First-principles data

According to harmonic transition-state theory on r2SCAN+rVV10//rev-vdW-DF2, Al(CH3)(ads) → Al(ads) + CH3(ads) on Mo(110) (remark: the same calculation in rev-vdW-DF2 missed its lab check on barriers; the saddle is mainly another motion than the bond's breaking) has a log10 of the forward rate constant in s⁻¹ (200 °C) of 4.3, a log10 of the forward rate constant in s⁻¹ (300 °C) of 5.5, a log10 of the forward rate constant in s⁻¹ (400 °C) of 6.3 and a log10 of the backward rate constant in s⁻¹ (300 °C, per site at unit coverages) of 5.8. At the harmonic transition-state theory on RPBE//rev-vdW-DF2 level, the reaction Me-amd* + HI* → HMe-amd* + I* on Ru(0001) (HMe-amd: N,N'-dimethylacetamidine, Me-amd: N,N'-dimethylacetamidinate) shows a log10 of the forward rate constant in s⁻¹ (200 °C, per site at unit coverages) of 5.7, a log10 of the forward rate constant in s⁻¹ (300 °C, per site at unit coverages) of 6.6, a log10 of the forward rate constant in s⁻¹ (400 °C, per site at unit coverages) of 7.3 and a log10 of the backward rate constant in s⁻¹ (300 °C, per site at unit coverages) of -5.7. At the harmonic transition-state theory on optB88-vdW//rev-vdW-DF2 level, RhCl(PF3)2* + Si* -> Rh(PF3)2* + SiCl* on Rh (211) (remark: the same calculation in rev-vdW-DF2 missed its lab check on barriers; a bond is so stretched that an adsorbate may be little more than its pieces; the barrier may be far too high, as the path may not begin at the reactant's lowest pose; only an estimate, as no saddle converged; further bonds break past the saddle) shows a log10 of the forward rate constant in s⁻¹ (200 °C, per site at unit coverages) of 0.4, a log10 of the forward rate constant in s⁻¹ (300 °C, per site at unit coverages) of 2.5 and a log10 of the forward rate constant in s⁻¹ (400 °C, per site at unit coverages) of 4.0. At the harmonic transition-state theory on optB88-vdW//rev-vdW-DF2 level, the reaction Ir(acac)(CO)2* + O* → Ir(CO)2* + CH3C(O)2CHC(CH3)O* on Ir(111) (acac: acetylacetonate) (remark: the same calculation in rev-vdW-DF2 missed its lab check on barriers; the path may rise further; only an estimate, as no saddle converged) shows a log10 of the forward rate constant in s⁻¹ (200 °C, per site at unit coverages) of -7.3, a log10 of the forward rate constant in s⁻¹ (300 °C, per site at unit coverages) of -3.7, a log10 of the forward rate constant in s⁻¹ (400 °C, per site at unit coverages) of -1.2 and a log10 of the backward rate constant in s⁻¹ (300 °C, per site at unit coverages) of 1.8.